GaAl4PAs4 in R3m, (0001) plane strained biaxially by -1% by GGA-PBE → wavenumber of the lowest-lying optical phonon at the Brillouin zone centre (negative if imaginary) 49.17 cm-1, mean electronic dielectric constant ε_∞ 9.798, direction-averaged n(0) 3.130